First-principles data

| formula | symmetry | system | theory | remark | result |
|---|---|---|---|---|---|
| TiPdGe | F-43m | neutral Ti-on-Ge antisite, 24-atom cell, from the pure elements | DFT-r2SCAN | - | defect formation energy 2.93 eV |
| VWFe2 | P4/mmm | (110) surface, 3.9 Å film | DFT-r2SCAN | doubtful | work function 4.31 eV |
| Pt2Al3 | P-3m1 | W substituting for Al (W(Al)) (11-fold site), site fraction 1/27 | r²SCAN+rVV10 | doubtful: it includes the strain energy of another functional's geometry | substitution energy 3.58 eV |
| Cd2ZnSSe2 | Pm | - | DFT-HSE06 | - | computed widest gap near the Fermi level 1.665 eV; computed gap between filled and empty levels 1.665 eV |
| ZrCoSi | Pnma | (1 0 0) face, 9.6-Å-thick slab | DFT-r2SCAN | - | mean distance to the nearest neighbour 2.386 Å; distance between the film's outermost nuclei 9.033 Å; shortest distance between two atoms 2.182 Å |
| HfIr5Al4 | P4/mmm | - | DFT-HSE06 | - | computed band gap 0.00 eV |
| HfCoSi | P4/nmm | neutral Si self-interstitial (Si(i)), supercell of 24 atoms | r²SCAN+rVV10 | - | density of states within about 0.4 eV of the Fermi level 0.498 states/eV per atom |
| Ag3Sn | I4/mmm | (1 0 0) face, 8.4-Å-thick slab | DFT (LDA) | - | work function 4.71 eV |
| TiCo2Ga3 | Cmcm | - | MACE-MPA-0 (machine-learned potential) | - | energy of formation -0.31 eV per atom |
| HfV3O8 | Cm | neutral vanadium vacancy (Vac(V)) (site 2 of 3), 36-site supercell, all Δμ = 0 relative to the elemental phases | DFT-PBEsol | - | defect formation energy 3.72 eV |
| BaCu2P2 | I4/mmm | (1 0 0) face, 7.9-Å-thick slab | DFT-PBEsol | doubtful | density of states within about 0.2 eV of the Fermi level 0.506 states/eV per atom |
| Cd4Ge4As7P | R3m | - | DFT-r2SCAN | - | density of states within about 0.4 eV of the Fermi level 0.234 states/eV per atom |
| AcFBrI | R3m | - | HSEsol | - | mean electron mass 0.63 electron masses |
| ScV2Ga4 | I4/mmm | neutral Ga vacancy (Vac(Ga)), 28-site supercell, all Δμ = 0 relative to the elemental phases | PET-OMat-S (machine-learned potential) | - | defect formation energy 2.17 eV |
| AgCuGa4 | P4/mmm | (1 0 1) face, 3.4-Å-thick slab | EV93 | doubtful | density of states within about 0.2 eV of the Fermi level 0.453 states/eV per atom |
| CuBiS2 | R-3m | (11-20) face, 10.4-Å-thick slab | DFT-PBEsol | - | electron affinity 4.29 eV |